DFT results

PBEsol predicts that a neutral sodium antisite on the palladium site (Na_Pd) in NaPd₃O₄ (Pm3̄n) (32-atom cell, from the pure elements) (remark: doubtful: it includes the strain energy of another functional's geometry) has a ΔE_f of -0.10 eV.
PBEsol predicts that the neutral gallium vacancy (V_Ga) in In₃GaP₄ (R3m) (32-atom cell, from the pure elements) (remark: doubtful) has a ΔE_f of 4.02 eV.
MACE-MPA-0+D3(BJ) (machine-learned potential) gives a neutral bismuth antisite on the tellurium site (Bi_Te) (next to 1 Bi and 2 Sb) in a sheet of BiSbTe₃ (20-atom cell, from the pure elements) a ΔE_f of 0.59 eV.
r2SCAN gives the neutral silicon vacancy (V_Si) (site 4 of 5) in Ge₇Si₅ (P3m1) (48-atom cell, Si-rich) (remark: doubtful) a ΔE_f of 2.56 eV.
MACE-MPA-0 (machine-learned potential) predicts that the neutral tellurium vacancy (V_Te) (next to 3 Ta) in TaMoTe₄ (P6̄m2) (24-atom cell, from the pure elements) (remark: doubtful: it includes the strain energy of another functional's geometry) has a ΔE_f of 2.31 eV.
PBEsol predicts that the neutral zirconium vacancy (V_Zr) in Hf₂Zr₂C₃N (R3̄m) (32-atom cell, from the pure elements) has a ΔE_f of 9.10 eV.
r2SCAN predicts that the neutral oxygen vacancy (V_O) (next to 2 Ge and 1 Sn) in SnGeO₄ (P2/c) (24-atom cell, from the pure elements) has a ΔE_f of 4.18 eV.
PBE predicts that the neutral carbon vacancy (V_C) (site 2 of 3) in a sheet of Pb₃Si₂C₃ (32-atom cell, from the pure elements) has a ΔE_f of -1.90 eV.
LDA predicts that a neutral selenium antisite on the gallium site (Se_Ga) (site 2 of 3) in InGa₃TeSe₃ (P3m1) (under +2% of biaxial strain in the (0001) plane (on the ordered crystal's own axes), 32-atom cell, from the pure elements) (remark: doubtful: it includes the strain energy of another functional's geometry) has a ΔE_f of 1.99 eV.
SevenNet-0 (machine-learned potential) predicts that a neutral N vacancy in ScCo6InN2 (P4/mmm) (40-atom cell, from the pure elements) has a ΔE_f of 1.34 eV.
LDA gives the neutral sulfur self-interstitial (Sᵢ) in Mo₂S₃Se (P3m1) (24-atom cell, from the pure elements) (remark: doubtful: it includes the strain energy of another functional's geometry) a ΔE_f of 2.18 eV.
PET-OMat-S (machine-learned potential) predicts that a neutral germanium antisite on the tellurium site (Ge_Te) (next to 6 Ge) in ScGe₂SbTe₅ (P3m1) (36-atom cell, from the pure elements) (remark: doubtful: it includes the strain energy of another functional's geometry) has a ΔE_f of 1.33 eV.